- Ti$_{4}$Mn$_{3}$Ru [#123], ruthenium-99 Mössbauer spectra: DFT (r2SCAN) ruthenium isomer shift referenced to metallic ruthenium 0.07 mm/s, Ru quadrupole coupling constant 0.01 mm/s
- cubic perovskite barium ruthenate [#221], ruthenium-99 Mössbauer spectra: DFT (r2SCAN) ruthenium isomer shift referenced to metallic ruthenium -0.40 mm/s, Ru quadrupole coupling constant 0.00 mm/s
- Sr3RhRu2O9 [P-3m1], 99Ru Mössbauer spectrum: DFT (r2SCAN) ruthenium isomer shift referenced to metallic ruthenium -0.23 mm/s, Ru quadrupole coupling constant -0.02 mm/s, zz component of the Ru electric-field-gradient tensor in its principal axis system -0.22 ×10²¹ V/m², ruthenium electric field gradient (EFG) asymmetry parameter 0.00
- V$_{5}$MoRu$_{2}$ [#139], ruthenium-99 Mössbauer spectra: DFT (r2SCAN) ruthenium isomer shift referenced to metallic ruthenium 0.18 mm/s, Ru quadrupole coupling constant 0.47 mm/s, zz component of the Ru electric-field-gradient tensor in its principal axis system 6.08 ×10²¹ V/m², ruthenium electric field gradient (EFG) asymmetry parameter 0.02
- YNiRu$_{2}$B [#123], ruthenium-99 Mössbauer spectra: DFT (r2SCAN) ruthenium isomer shift referenced to metallic ruthenium -0.27 mm/s, Ru quadrupole coupling constant -0.76 mm/s, zz component of the Ru electric-field-gradient tensor in its principal axis system -9.81 ×10²¹ V/m², ruthenium electric field gradient (EFG) asymmetry parameter 0.83
- CaRu2CP [Cmcm], 99Ru Mössbauer spectrum: DFT (r2SCAN) ruthenium isomer shift referenced to metallic ruthenium -0.25 mm/s, Ru quadrupole coupling constant -0.58 mm/s, zz component of the Ru electric-field-gradient tensor in its principal axis system -7.47 ×10²¹ V/m², ruthenium electric field gradient (EFG) asymmetry parameter 0.89
- VRuRhGa [#99], ruthenium-99 Mössbauer spectra: DFT (r2SCAN) ruthenium isomer shift referenced to metallic ruthenium -0.25 mm/s, Ru quadrupole coupling constant -0.13 mm/s, zz component of the Ru electric-field-gradient tensor in its principal axis system -1.70 ×10²¹ V/m², ruthenium electric field gradient (EFG) asymmetry parameter 0.00
- ScTaRu [Cmcm], 99Ru Mössbauer spectrum: DFT (r2SCAN) ruthenium isomer shift referenced to metallic ruthenium -0.03 mm/s, Ru quadrupole coupling constant 0.07 mm/s, zz component of the Ru electric-field-gradient tensor in its principal axis system 0.95 ×10²¹ V/m², ruthenium electric field gradient (EFG) asymmetry parameter 0.95
- La$_{3}$RuZn [#2], ruthenium-99 Mössbauer spectra: DFT (r2SCAN) ruthenium isomer shift referenced to metallic ruthenium 0.22 mm/s, Ru quadrupole coupling constant -0.88 mm/s, zz component of the Ru electric-field-gradient tensor in its principal axis system -11.4 ×10²¹ V/m², ruthenium electric field gradient (EFG) asymmetry parameter 0.64
- YRuO4 [P21/c], 99Ru Mössbauer spectrum: DFT (r2SCAN) ruthenium isomer shift referenced to metallic ruthenium 0.05 mm/s, Ru quadrupole coupling constant 0.25 mm/s, zz component of the Ru electric-field-gradient tensor in its principal axis system 3.28 ×10²¹ V/m², ruthenium electric field gradient (EFG) asymmetry parameter 0.31
- VCoRu$_{2}$ [#123], ruthenium-99 Mössbauer spectra: DFT (r2SCAN) ruthenium isomer shift referenced to metallic ruthenium 0.11 mm/s
- ScMgRuCu [#216], ruthenium-99 Mössbauer spectra: DFT (r2SCAN) ruthenium isomer shift referenced to metallic ruthenium -0.13 mm/s, Ru quadrupole coupling constant 0.00 mm/s
- Sc3NiRu2In3 [P-62m], 99Ru Mössbauer spectrum: DFT (r2SCAN) ruthenium isomer shift referenced to metallic ruthenium -0.18 mm/s, Ru quadrupole coupling constant 0.33 mm/s, zz component of the Ru electric-field-gradient tensor in its principal axis system 4.31 ×10²¹ V/m², ruthenium electric field gradient (EFG) asymmetry parameter 0.00
- Hf$_{3}$RuAl$_{3}$Ge$_{2}$ [#189], ruthenium-99 Mössbauer spectra: DFT (r2SCAN) ruthenium isomer shift referenced to metallic ruthenium -0.13 mm/s, Ru quadrupole coupling constant 0.02 mm/s
- YNi$_{2}$RuB [#123], ruthenium-99 Mössbauer spectra: DFT (r2SCAN) ruthenium isomer shift referenced to metallic ruthenium -0.28 mm/s, Ru quadrupole coupling constant -0.64 mm/s, zz component of the Ru electric-field-gradient tensor in its principal axis system -8.21 ×10²¹ V/m², ruthenium electric field gradient (EFG) asymmetry parameter 0.00
- WCoRuIr [#47], ruthenium-99 Mössbauer spectra: DFT (r2SCAN) ruthenium isomer shift referenced to metallic ruthenium -0.02 mm/s, Ru quadrupole coupling constant 0.30 mm/s, zz component of the Ru electric-field-gradient tensor in its principal axis system 3.82 ×10²¹ V/m², ruthenium electric field gradient (EFG) asymmetry parameter 0.06